{"formula": "K6MgCl8", "sg": "Fm-3m", "xc": "r2SCAN", "total magnetic moment per atom [μB/atom]": 0.0}
{"formula": "TiS2 (titanium sulfide)", "sg": "P-3m1", "xc": "derived from r²SCAN and from the RPA on formation and cohesion (on r²SCAN's orbitals)", "RPA correction to the DFT formation energy [eV atom⁻¹]": 0.097}